Calculated properties

C10H10Cl4MnN2 in C2/c, No. 15, (110)-oriented surface, outermost layer HCl, subsurface Mn
functional: r²SCAN+rVV10
energy of filled surface states above the top of the valence band: 0.13 eV
average surface stress (fxx + fyy)/2 (positive in tension): -0.2 N/m

BiKP2S7 in P2_1/c, No. 14, (010)-oriented surface, outermost layer S, subsurface KS
functional: r²SCAN+rVV10
energy of filled surface states above the top of the valence band: 0.15 eV
average surface stress (fxx + fyy)/2 (positive in tension): 0.0 N/m

PbTi2O6 in C2/m, (10-1) surface, ending in O over O and Ti
functional: r²SCAN
energy of filled surface states above the top of the valence band: 0.25 eV
surface LUMO depth below the bulk conduction band minimum: 0.28 eV
average surface stress (fxx + fyy)/2 (positive in tension): 3.0 N/m

reidite-type HfSiO4, (101)-oriented surface, outermost layer HfO, subsurface O
functional: r²SCAN
energy of filled surface states above the top of the valence band: 0.45 eV
surface LUMO depth below the bulk conduction band minimum: 0.64 eV
average surface stress (fxx + fyy)/2 (positive in tension): 1.1 N/m